Computed values

| crystal | space group | method | result |
|---|---|---|---|
| Rb2TaBr6 | #225 | r2SCAN+rVV10 | effective density of valence states at 300 K 3.4e+20 per cm³; distance to the next valence band of its spin 2.25 eV; distance to the valence top of the other spin 2.23 eV |
| DyCuS2 | Pnma | r2SCAN | distance to the next valence band 0.01 eV |
| HfCu6Al | #25 | r2SCAN | nearest neighbours (Cu–Cu) 2.45 Å; nearest neighbours (Cu–Al) 2.56 Å; nearest neighbours (Hf–Cu) 2.62 Å |
| Ca4Zn2In | #166 | r2SCAN | quadrupole coupling size (In) 12.4 MHz; highest NQR line (In) 2.07 MHz |
| Ba2PtZn3Sn4 | P-4m2 | r2SCAN | states at Fermi level with spin-orbit coupling 0.41 per eV per atom |
| Nb5Ni | Cmmm | r2SCAN | interband ε2 (0.5 eV) 128; interband ε2 (0.75 eV) 97; interband ε2 (1 eV) 80; interband ε2 (1.25 eV) 68; interband ε2 (1.5 eV) 57; interband ε2 (2 eV) 32 |
| Zr2TaSi2 | #127 | r2SCAN | bulk modulus 165 GPa |
| SrFeSi | #129 | r2SCAN+rVV10 | field gradient Vzz (Si) 1.91 ×10²¹ V/m²; field gradient's asymmetry (Si) 0.05 |
| ZrTi3C2S2 | P3m1 | r2SCAN | states at the Fermi level 0.21 per eV per atom |
| Hg2TeO3 | #28 | r2SCAN+rVV10 shifted to the HSE06 gap | onset of direct absorption at 1 per μm 3.12 eV; calculated onset above band gap 0.15 eV; onset of direct absorption at 10 per μm 3.61 eV; direct absorption at 589 nm 0.00 per μm; efficiency of an ideal solar cell 0.5 μm thick by direct absorption 3.1 % |
| YZr2Ga2 | P4/mbm | r2SCAN | reflectance (450 nm) 41 %; reflectance (550 nm) 41 %; reflectance (633 nm) 49 %; reflectance (650 nm) 50 % |
| SrLaCuS3 | #63 | r2SCAN | formation energy -1.95 eV per atom |